DFT results

formula  symmetry  case  theory  result
hexagonal GaCuMn  P63/mmc  +1.6% biaxial strain in the (11-20) plane  GGA-PBEsol  magnetic moment per atom 0.96 μB per atom
α-Ga4GeO8  C2/m  -  DFT-LDA  calculated smallest valence-to-conduction band gap at the same k-point 2.329 eV
trigonal ZrHf2S2Se4  P3m1  -  MN15  calculated VBM–CBM gap 2.41 eV
trigonal Sn2ZrS4Se2  P3m1  at 2 GPa  r2SCAN+D3(BJ)  lowest optical-branch frequency at the BZ center (negative for an imaginary mode) 28.31 cm-1
tetragonal WGe2  I4/mmm  -  PET-OMat-S (machine-learned potential)  V/N 15.5 Å³/atom
FeNiCo2Ge8  Immm  -  r²SCAN  formation energy from the elements 0.09 eV per atom
orthorhombic GaNb  Cmmm  -  r²SCAN  bulk resistivity at room temperature 16.1 μΩ cm
rhombohedral AlCdSbSe  R3m  -  SevenNet-l3i5 (machine-learned potential)  polycrystalline shear modulus in the Voigt-Reuss-Hill approximation 15.70 GPa; Young's modulus (Voigt–Reuss–Hill average) 41.96 GPa; single-crystal elastic constant C11 65.76 GPa; single-crystal elastic constant C12 33.44 GPa; single-crystal elastic constant C13 28.10 GPa; single-crystal elastic constant C33 73.57 GPa